tetragonal GaCd2CuSe4 (I-42m), 300 K
functional: r²SCAN+rVV10
frequency at which the normalised accumulated lattice thermal conductivity reaches 50%: 28 cm^-1
frequency at which the normalised accumulated lattice thermal conductivity reaches 90%: 71 cm^-1

B6O (R-3m), at 300 K
functional: DFT (r2SCAN)
frequency at which the normalised accumulated lattice thermal conductivity reaches 50%: 158 cm^-1
frequency at which the normalised accumulated lattice thermal conductivity reaches 90%: 335 cm^-1

MnP2O8 (C2/c), at 300 K
functional: r²SCAN+U
frequency at which the normalised accumulated lattice thermal conductivity reaches 50%: 79 cm^-1
frequency at which the normalised accumulated lattice thermal conductivity reaches 90%: 244 cm^-1

trigonal Sc2O2S (P-3m1), 300 K
functional: DFT (r2SCAN)
frequency at which the normalised accumulated lattice thermal conductivity reaches 50%: 133 cm^-1
frequency at which the normalised accumulated lattice thermal conductivity reaches 90%: 269 cm^-1

triclinic Al2ZnTe2Se2 (P1), 600 K
functional: r²SCAN+rVV10
frequency at which the normalised accumulated lattice thermal conductivity reaches 50%: 38 cm^-1
frequency at which the normalised accumulated lattice thermal conductivity reaches 90%: 76 cm^-1

orthorhombic InMg2SbN4 (Pmn21), 300 K
functional: DFT (r2SCAN)
frequency at which the normalised accumulated lattice thermal conductivity reaches 50%: 68 cm^-1
frequency at which the normalised accumulated lattice thermal conductivity reaches 90%: 144 cm^-1

Al(IO3)3 (P63), at 300 K
functional: DFT (r2SCAN)
frequency at which the normalised accumulated lattice thermal conductivity reaches 50%: 39 cm^-1
frequency at which the normalised accumulated lattice thermal conductivity reaches 90%: 102 cm^-1

trigonal AlBiTeO6 (P-31c), 300 K
functional: DFT (r2SCAN)
frequency at which the normalised accumulated lattice thermal conductivity reaches 50%: 65 cm^-1
frequency at which the normalised accumulated lattice thermal conductivity reaches 90%: 301 cm^-1